Calculated properties

We ran LAK on Ti8CN (Fm-3m) and found that its average DOS within approximately ±0.4 eV of the Fermi level is 1.184 states/eV per atom and its mixing enthalpy with respect to Pm-3m Ti4N and Pm-3m Ti4C is -4.566 meV/atom.

When tetragonal Sc6CuAuIn4 (#139) (-3% (001) biaxial strain) is calculated with r²SCAN, the average DOS within approximately ±0.4 eV of the Fermi level is 0.799 states/eV per atom and the direction-averaged in-plane stress σip (positive for tension) is -2.075 GPa.

When hexagonal Nb3VAu3 (#187) is calculated with WC (remark: not the ground state), the average DOS within approximately ±0.4 eV of the Fermi level is 1.052 states/eV per atom, the spin polarization near EF is 6.56 % and the maximum local spin moment is 1.753 μB.

We ran BEEF-vdW on monoclinic ordered Ba0.5Sr0.5Au2 (#12) and found that its average DOS within approximately ±0.4 eV of the Fermi level is 0.359 states/eV per atom.

When tetragonal YZr2Rh3 (#123) is calculated with HSE06, the average DOS within approximately ±0.4 eV of the Fermi level is 0.564 states/eV per atom.

When Cd2Pb2PSb3 (C2) is calculated with r²SCAN, the average DOS within approximately ±0.4 eV of the Fermi level is 0.130 states/eV per atom and the highest Γ-point phonon frequency of the simulation cell is 276.4 1/cm.

We ran r²SCAN on Ta2Ru6Al3Zn (I4mm) and found that its average DOS within approximately ±0.4 eV of the Fermi level is 0.499 states/eV per atom and its highest Γ-point phonon frequency of the simulation cell is 367.7 1/cm.

When triclinic Hf2ZrTaSe2Te6 (#1) is calculated with LDA, the average DOS within approximately ±0.4 eV of the Fermi level is 0.419 states/eV per atom.

When tetragonal Cd3Ir2Ag (#123) is calculated with PBEsol, the average DOS within approximately ±0.4 eV of the Fermi level is 0.514 states/eV per atom and the highest Γ-point phonon frequency of the simulation cell is 194.9 1/cm.

We ran LDA on tetragonal Ru2Ni4Al3Ge3 (#139) and found that its average DOS within approximately ±0.4 eV of the Fermi level is 0.431 states/eV per atom.

When Zr3Ti6CN2 (C2/m) is calculated with r²SCAN, the average DOS within approximately ±0.4 eV of the Fermi level is 0.653 states/eV per atom.

When trigonal In4Al2N5As (#156) is calculated with mTASK, the average DOS within approximately ±0.4 eV of the Fermi level is 0.041 states/eV per atom.

We ran HSE06 on tetragonal TaNbIr4Al6 (#139) and found that its average DOS within approximately ±0.4 eV of the Fermi level is 0.178 states/eV per atom.

When trigonal Hf3ZrS5Te3 (#156) is calculated with r2SCAN+D3(BJ), the average DOS within approximately ±0.4 eV of the Fermi level is 0.220 states/eV per atom.

When Zr3O2S (P63/mmc) (on the lattice of Zr3C2S) is calculated with HSE06, the average DOS within approximately ±0.4 eV of the Fermi level is 0.461 states/eV per atom.

When tetragonal V2Ir3Al (#123) is calculated with HISS, the average DOS within approximately ±0.4 eV of the Fermi level is 0.510 states/eV per atom.

We ran MS-PBEl on cubic MgInGa4S8 (#216) and found that its average DOS within approximately ±0.4 eV of the Fermi level is 0.194 states/eV per atom.

When hexagonal ZrAuGa (#187) is calculated with r²SCAN, the average DOS within approximately ±0.4 eV of the Fermi level is 0.308 states/eV per atom.

We ran OFR2 on TiTa2V3N6 (P3m1) and found that its average DOS within approximately ±0.4 eV of the Fermi level is 0.333 states/eV per atom.

When trigonal TiMoGeC3 (#156) (+1.6% (0001) biaxial strain, out-of-plane dimension fixed) is calculated with LAK, the average DOS within approximately ±0.4 eV of the Fermi level is 0.167 states/eV per atom.

When orthorhombic ordered Mg0.5Zn0.5 (#65) is calculated with HSE12 (remark: doubtful: the k-mesh, or the interpolation on it, may be too coarse), the average DOS within approximately ±0.4 eV of the Fermi level is 0.266 states/eV per atom.

We ran optB88-vdW on TaNb4 (P-1) and found that its average DOS within approximately ±0.4 eV of the Fermi level is 1.394 states/eV per atom.

We ran r2SCAN+D3(BJ) on monoclinic Hf2Pt2Se7Te (#6) and found that its average DOS within approximately ±0.4 eV of the Fermi level is 0.163 states/eV per atom.

When monoclinic ordered Sn0.5Si0.375Ge0.125 (#8) is calculated with BEEF-vdW, the average DOS within approximately ±0.4 eV of the Fermi level is 0.061 states/eV per atom.